Computed values

Si2ON2 (Cmc21), interstitial Al by r2SCAN with HSE06 band edges (remark: a lower state may be missing; an unsure finite-size correction; the host's gap may be too narrow) → charge-state transition level (2+/3+) referenced to the VBM 2.14 eV, charge-state transition level (2+/3+) under the CBM 4.47 eV, charge-state transition level (+/2+) referenced to the VBM 2.75 eV, charge-state transition level (+/2+) under the CBM 3.87 eV
the transition state in the aqueous cleavage of the Zr-N bond of ZrF3-NHZr(OH)3 (a cluster model of the oxidised surface of a nitride of Zr) by water, 3 further explicit waters, in pure water, hydrolysis; at this point: Zr-N breaks by ωB97M-V/SMD//B3LYP-D4 → Zr-N WBO (bond to leaving group) 0.04, IAO net charge q(Zr) of the central atom 1.91 e, IAO atomic charge on the departing N atom -0.98 e
amorphous HfO2 with 6.7 OH per 100 Å² of surface, reaction O-[C3H9Si]* + Hf(NMe2)4 → O-Hf(NMe2)3* + [C3H9Si]NMe2 (Hf(NMe2)4 = tetrakis(dimethylamido)hafnium) at a full inhibitor layer of hexamethyldisilazane (bound by SiMe3(NHSiMe3) + H* → SiC3H9* + SiC3H11N; 2.5 per nm²), less one molecule per cell,, surface cell area 1.19 nm² by ωB97M-V//r2SCAN+rVV10 (remark: not checked against measurements; from a constrained structure, not a true saddle; one patch of a glass that a learned potential made; other bonds change too) → ΔE‡ relative to the separated reactants -0.36 eV, activation barrier from the adsorbed state 0.78 eV
a-InGaZnO4 obtained at a quenching rate of 270 K ps⁻¹, Zn atom (bonded to 4 O; to 5 O without the defect; 3.14 Å from the defect) at interstitial H (charge -1; as H on metal; nearest metals Zn at 1.6 Å, Zn at 2.0 Å, In at 2.7 Å, Ga at 2.8 Å and Zn at 3.1 Å) by HSE06 on r2SCAN geometries (remark: such values missed their lab check; a learned potential made the glass; usually not the lowest form at this charge; includes a lasting rearrangement of the glass) → ⁶⁷Zn quadrupole coupling constant (C_Q) -27.2 MHz
β-silicon carbide, Al atom occupying a C lattice site, charge state +3, 2 unpaired electrons, off-site Al resembling a vacancy-interstitial pair, free-carrier scattering neglected, defect concentration 1 × 10²⁰ cm⁻³ by HSE06 (partly with r2SCAN force constants) + T-matrix and Boltzmann transport (remark: the same calculation in r2SCAN missed its lab check on dopants that give free carriers; leaves out scattering by the defect's spin or reorientation; may not be converged in the phonon mesh; from a small supercell, whose images affect the defect strongly) → phonon thermal conductivity at 300 K with the defect's mass mismatch but unchanged force constants 458 W/mK
HfCl4 adsorbed on hydroxylated MgO(111), with 13.1 bridging OH per nm², molecular adsorbate, areal density 1.09 nm⁻² by rev-vdW-DF2//r2SCAN+rVV10 (remark: not checked against measurements) → electronic adsorption energy ΔE_ads, exothermic negative -2.24 eV
the aqueous oxidation of the Si-Ge bond of SiH(GeH3)(SiH3)-GeH3 (a cluster model of SiGe) by peracetic acid, 3 further explicit waters, etchant at 1 mol/L, one-step oxidation by PBE0-D3(BJ)/SMD//B3LYP-D4 (remark: this method missed its lab check) → Gibbs free energy of the reactant complex relative to the separated reactants at 25 °C 21.4 kJ/mol, Gibbs energy of the transition state relative to the separated reactants (Si-O forms, Ge-O forms, Si-Ge breaks, O-O breaks and H transfer, 25 °C) 108.4 kJ/mol, Gibbs energy ΔG of the post-reactive complex relative to the reactants at infinite separation (25 °C) -369.7 kJ/mol
reactant complex of the gas-phase ligand exchange MoO2Br2 + SiH3N(CH3)2 → MoO2(N(CH3)2)Br + SiH3Br, total electron spin 0 by ωB97M-V//ωB97X-D3(BJ) (remark: not checked against measurements) → H(298 K) − ΣH(free reactants, 298 K) -58.1 kJ/mol
dried amorphous SiO2 surface with strained, exposed Si and a free OH density of 1.4 nm⁻², Cl atom (bonded to Si of the surface) of reacted SiCl4 (split into Cl3Si (on O) and Cl (on Si)), coverage 0.69 × 10¹⁴ cm⁻² by HSE06 ΔSCF on r2SCAN+rVV10 geometries (remark: its lab check passed, but had no case like this; one small patch, and a learned potential made the glass; the surface is metastable, as it has a lower form; other products may be lower) → chlorine 2p3/2 ionisation energy referred to the adsorbate-free surface's vacuum level after calibration against a single measured line 205.99 eV
gas-phase dissociative ionization e⁻ + SiMe3(iPr) → SiMe3 + iPr⁺ + 2 e⁻ by PBE0-D3(BJ)//ωB97X-D3(BJ) (remark: not checked against measurements) → thermochemical reaction threshold ΔE(0 K) 10.77 eV
*SiClI2 → *SiI2 + *Cl on the Co/Si-terminated CoSi2(110) facet by rev-vdW-DF2 (remark: this method missed its lab check) → activation energy from the adsorbed reactant 0.40 eV
an O vacancy in amorphous Ga-Zn oxide (Ga:Zn = 2:1), mean over O sites bonded to 3 Ga + 1 Zn by r²SCAN (remark: a learned potential made the glass; not checked against measurements) → relative site energy versus the average O site (q = +2) -0.37 eV
clean molybdenum (110) surface, reaction Mo(CO)6 → Mo(CO)5* + CO* at a full inhibitor layer of butanal (bound by butanal → C4H7O* + ½ H2; 5.9 per nm²), less one molecule per cell,, surface cell area 1.54 nm² by optB88-vdW//r2SCAN+rVV10 (remark: not checked against measurements) → ΔE‡ relative to the separated reactants 1.34 eV, activation barrier from the adsorbed state 1.90 eV, ΔETS, inhibited minus uninhibited surface, each at its best site 5.66 eV, reaction energy before product desorption, relative to the separated reactants -0.51 eV
dissociation of SnFBr into SnBr and F in the gas phase by PBE0-D3(BJ)//ωB97X-D3(BJ) (remark: not checked against measurements) → bond strength (BDE, 0 K) 4.91 eV
a-SiO2/β-Ga2O3(010), O atom (bonded to 1 Si at 1.65 Å and 2 Ga at 1.93 to 1.99 Å; 0.8 Å into the β-Ga2O3 from the interface) in a stack by HSE06 ΔSCF (remark: atoms' shifts narrowly missed their lab check; one small model of the interface) → O 1s photoemission peak shift on the binding-energy scale, measured from the mean position inside the β-Ga2O3 1.43 eV
bare InP(110), surface In atom (bonded to 3 P, and to Cl of the adsorbate; 0.3 Å below the adsorbate-free surface's top heavy atom) beside the adsorbed product of the step HfCl4 → HfCl3* + Cl*, coverage 0.68 per nm² by HSE06 ΔSCF on r2SCAN+rVV10 geometries (remark: its lab check passed, but had no case like this; the product may have lower forms) → binding energy offset of the indium 3d5/2 photoemission peak from the substrate's own peak 0.08 eV
freestanding (101)-oriented tetragonal ZrO2 (P42/nmc) thin film with a thickness of 5 cation layers, indexed in a 3.6 × 3.6 × 5.2 Å basis, double-sided H2O adsorption, 4 per side per 45 Å² cell by r2SCAN+rVV10 (remark: not checked against measurements) → energy above the monoclinic bulk (space group P21/c), with H2O referenced to the free molecule at 0 K -22.4 meV per cation, bulk energy of the parent phase with respect to monoclinic P21/c bulk 60.9 meV per cation
neutral complex [Ti(C2H4NO2)(OH)3(H2O)] in water, distorted octahedral, singlet, ligand bound by 1 amine N and 1 carboxyl O; ligand, in any protonation state: glycinate by B3LYP-D4/C-PCM with no outer waters → d(O–H) of the most positively charged hydrogen 0.971 Å, zero-point energy correction 348.5 kJ/mol, ligancy of Ti 6
loss of F⁺ from gas-phase RhF2(OH)⁺ leaving neutral RhF(OH) by ωB97M-V//ωB97X-D3(BJ) (remark: not checked against measurements; a ground state's spin is unsure) → ΔE_diss(0 K) 9.60 eV
wurtzite AlN doped with 33.3% Gd on the cation sites, Al32Gd16N48 SQS (one configuration), (0001) film strained biaxially by -3%, homogeneous +P to -P or reverse switching through the layered hexagonal structure by r²SCAN (remark: not checked against measurements) → ferroelectric switching energy barrier 454.9 meV per formula unit, energy of the switched state relative to the initial state, with the dopant sites unchanged 7.4 meV per formula unit
the reaction CH3CH2CHC* → CH3CHCHC* + H* on Rh(211) by rev-vdW-DF2 → d(C–H) at the transition state for the bond being cleaved 1.40 Å, transition-state imaginary-mode wavenumber with immobile slab atoms, sign dropped 590 cm⁻¹, Bader charge on the adsorbate in the transition state (net) -0.31 e, ZPE(TS) − ZPE(reactant state) -0.13 eV
surface reaction RuF(ads) + H(ads) → Ru(ads) + HF(ads) on Ru(0001) by rev-vdW-DF2 (remark: this method missed its lab check; the saddle is only one stage's, and another may be higher; DFT didn't follow the whole path) → activation energy relative to the separately adsorbed reactants 1.60 eV
cubic indium oxide, Ti atom occupying an In lattice site paired with a vacant In site, charge -1, spin 1/2, on the In site with 6 O at a mean 2.18 Å and the In site with 6 O at a mean 2.19 Å, about C1 symmetry, nucleus: In with 6 O at 2.11 to 2.23 Å, 2.23 Å from the atom with the most spin by r2SCAN on HSE06 geometries (remark: this charge is never the stable one; the isotropic part lacks core polarization) → isotropic part of the ¹¹⁵In hyperfine interaction -150 MHz, axial component of the ¹¹⁵In hyperfine tensor, (A∥ − a_iso)/2 1.00 MHz
h-boron nitride, Sr atom occupying a B lattice site by r2SCAN+rVV10 → nearest-neighbour Sr–N distance, charge state +1 2.42 Å, Sr displacement from the ideal lattice site, charge state +1 1.39 Å, nearest-neighbour Sr–N distance, charge state 0 2.32 Å, Sr displacement from the ideal lattice site, charge state 0 1.24 Å, nearest-neighbour Sr–N distance, charge state -1 2.27 Å, Sr displacement from the ideal lattice site, charge state -1 1.23 Å